{"compound": "zinc-blende GaAs", "space_group": "F-43m", "system": "B on Ga's site next to O on As's site, charge 0, spin 1/2, about C3v symmetry, nucleus: Ga with 4 As at 2.46 Å, 7.62 Å from the atom with the most spin, mean of 3 alike", "method": "DD-PBE0 on HSE06 geometries", "remark": "this charge is never the stable one", "local spin population from Voronoi analysis [electrons]": 0.006}
{"compound": "amorphous In-Zn oxide (In:Zn = 1:3)", "system": "O atom (bonded to 1 In and 3 Zn; to 1 In and 2 Zn without the defect; 2.77 Å from the defect) at an O vacancy holding one H (charge -1; as H on metal; the missing O was bonded to 1 In and 3 Zn; nearest metals Zn at 1.9 Å, Zn at 2.1 Å, Zn at 2.1 Å, In at 2.2 Å and Zn at 3.1 Å)", "method": "LAK on r2SCAN geometries", "remark": "such values missed their lab check; a learned potential made the glass; it may ionize in a larger cell; metals trap two of the electrons, and in HSE06 such forms are almost never as stable as charge +1", "C_Q (e²qQ/h) of ¹⁷O [MHz]": 2.41}
{"compound": "(111)-oriented germanium in which every top surface atom carries one H atom", "system": "etch step (*Ge)GeF3 + H2O(g) → *GeH + GeF3(OH)(g) (H2O breaking the last Ge-Ge back bond; once the site has reacted with 2 HF), cell area 1.25 nm²", "method": "r2SCAN+rVV10", "remark": "may include the relief of strain in an etched pit", "change in zero-point energy from isolated reactants to isolated products [eV]": -0.04}
{"compound": "amorphous In-Ga-Zn oxide (In:Ga:Zn = 1:3:6)", "system": "O atom (bonded to 1 Ga and 2 Zn; 3.93 Å from the defect) at an O vacancy with one H 2.9 Å away (charge -1; as H on metal; the missing O was bonded to 1 Ga and 2 Zn; the metals nearest to the vacant site are Ga at 1.5 Å, Zn at 1.7 Å, Zn at 1.8 Å, Zn at 2.7 Å and Ga at 3.3 Å)", "method": "LAK on r2SCAN geometries", "remark": "such values missed their lab check; a learned potential made the glass; metals trap two of the electrons, and in HSE06 such forms are almost never as stable as charge +1", "C_Q (e²qQ/h) of ¹⁷O [MHz]": 5.16}
{"compound": "a-Si:H (10% H, H12Si108 cell)", "system": "one Xe atom, saddle-point configuration at one amorphous cell's bottleneck, nearest atom 1.38 Å from the bottleneck center in the gas-free matrix, minimum penetrant–matrix distance Xe–Si 2.67 Å", "method": "r2SCAN+rVV10", "remark": "a learned potential made the glass; bonds of the glass change; what the saddle joins is unconfirmed; the barrier is only a lower bound for its path; another electronic state may be lower; a lower path may be missing", "highest harmonic vibrational wavenumber of the guest in the rigid glass [cm-1]": 130, "harmonic wavenumber ν̃ of the 2nd highest guest mode in a rigid glass matrix [cm-1]": 100}
{"compound": "amorphous Si3N4 with 4.3 F and 4.3 NH per nm²", "system": "band of the antisymmetric Si-N stretch of NH bonded to two Si (one mode per cell), 1.2 nm² cell", "method": "r2SCAN+rVV10", "remark": "not checked against measurements; one small patch, and a learned potential made the glass", "infrared band strength per cell for out-of-plane polarisation [km/mol]": 0.3}
{"compound": "adsorbate-free Rh(111)", "system": "C atom (in C5H7CuO2; bonded to O and 2 C; one of 2 alike) of the adsorbed product of the step Cu(acac)2 → Cu(acac)* + acac*, adsorbed at a surface density of 1.01 × 10¹⁴ per cm²", "method": "RPBE ΔSCF on r2SCAN+rVV10 geometries", "remark": "its lab check passed, but had no case like this; the product may have lower forms", "EB(C 1s) (EF = 0, calibrated to one experimental line) [eV]": 285.79}
{"compound": "2×1-reconstructed silicon (100) surface with each dimer capped by one OH and one H, every OH at the same end along the row", "system": "reaction O-H* + Si2Cl6 → O-Si(SiCl3)Cl2* + HCl (first ligand exchange; SiCl3 = trichlorosilyl), cell area 1.18 nm²", "method": "HSE06-D3(BJ)//r2SCAN+rVV10 with a ωB97M-V cluster correction", "remark": "r2SCAN+rVV10 missed its lab check on barriers; a higher saddle may lie on the way; a lower path may exist", "reaction barrier with respect to the adsorbed initial state [eV]": 0.53, "relative energy of the TS (separated reactants = 0) [eV]": -0.24, "backward activation energy from the adsorbed product complex [eV]": 0.70, "overall energy barrier including desorption (largest rise from any state to a subsequent one) [eV]": 0.53}
{"compound": "rutile stannic oxide", "system": "Zn_Sn–Sb_Sn center, charge +1, spin 1, about C1 symmetry, nucleus: Sn with 6 O at 2.00 to 2.16 Å, 2.16 Å from the atom with the most spin, mean of 2 alike", "method": "DD-PBE0 on HSE06 geometries", "local spin population from Voronoi analysis [electrons]": -0.006}
{"compound": "C", "space_group": "Fd-3m", "system": "B on C's site next to Sn on C's site, charge 0, C3v symmetry", "method": "HSE06 at r2SCAN's lattice", "⟨d(B–C)⟩ over 3 C neighbors of the defect B [Å]": 1.533}
{"compound": "fluorinated monoclinic HfO2(001), with 7.6 bridging F per nm²", "system": "surface Hf atom (bonded to 4 O and 2 F, and to N of the adsorbate; 1.0 Å below the adsorbate-free surface's top heavy atom) beside intact adsorbed HNMe2, coverage 0.95 per nm²", "method": "PBEsol ΔSCF on r2SCAN+rVV10 geometries", "remark": "its lab check passed, but had no case like this; one of several forms of this termination; the surface is metastable, as it has a lower form; its calibration, in a metal, may not carry over; less sure for a transition metal in a compound", "Hf 4f7/2 core ionization energy (relative to the vacuum level of the surface with no adsorbate, calibrated using one experimental peak) [eV]": 22.14}
{"compound": "cubic BAs", "space_group": "F-43m", "system": "interstitial W, neutral", "method": "r2SCAN + T-matrix and Boltzmann transport", "remark": "this method missed its lab check; rough, as it's largely extrapolated to long waves; rough, as a distortion around the defect is nearly unstable", "lattice thermal conductivity at 300 K for a defect concentration of 1 × 10²¹ cm⁻³ [W/m-K]": 22.1}
{"compound": "ZrO2 etching in water (cluster Zr(OH)3-OZr(OH)3, Zr-O bond broken by 2 HF)", "system": "pathway with the new ligand coordinating to the metal first, 3 additional explicit waters, preformed etchant complex at 1 mol/L", "method": "r2SCAN-D4/SMD//B3LYP-D4", "remark": "this method missed its lab check; includes the metal's uptake of water; the metal may hold too few waters; forms with a further bridge, which can be much lower, were left out", "Gibbs free energy change at 25 °C from the separated reactants to transition state 1 (Zr-F bond-forming step) [kJ mol⁻¹]": -67.7, "relative Gibbs energy ΔG of INT2 (bond uncleaved, incoming non-water group bound to the metal, 25 °C, separated reactants as zero) [kJ mol⁻¹]": -129.4, "G_rel of the 3rd TS (Zr-F bond-forming step, T = 25 °C, zero at separated reactants) [kJ mol⁻¹]": -94.7, "free-energy change from the separated reactants to the third intermediate at 25 °C (scissile bond intact, incoming non-water group coordinated to the metal) [kJ mol⁻¹]": -172.0}
{"compound": "monolayer PtS2 on a polar monolayer of α-In2Se3-type Al2Te3", "system": "2×2 on √3×√3 cells, rotated by 30°, the polar layer strained to fit, the polar layer's dipole away from PtS2, which lies on its sixfold side", "method": "HSE06-D3(BJ) on r2SCAN+rVV10 geometries", "remark": "not checked against measurements", "out-of-plane electrostatic potential difference Δφ, vacuum above minus below [V]": -1.540}
{"compound": "HCHO on Al-terminated Ni2Al3(10-11)", "method": "rev-vdW-DF2", "change in zero-point energy upon adsorption [eV]": 0.08, "adsorbate net charge from Bader charge analysis [e]": -1.61, "Δφ on adsorption at 1.21 nm² per adsorbate [eV]": 0.02, "largest harmonic frequency of the adsorbed species [cm-1]": 2969}
{"compound": "a-InGaZnO (In:Ga:Zn = 5:1:3)", "system": "In atom (bonded to 6 O; 3.01 Å from the defect) at an O vacancy with one H 3.7 Å away (charge +1; as H on metal; the missing O was bonded to 3 In and 1 Zn; the metals nearest to the vacant site are Zn at 1.6 Å, In at 2.1 Å, In at 2.6 Å, Zn at 3.0 Å and In at 3.0 Å)", "method": "HSE06 on r2SCAN geometries", "remark": "such values missed their lab check, which had only other elements; a learned potential made the glass", "QCC C_Q for In-115 [MHz]": 199}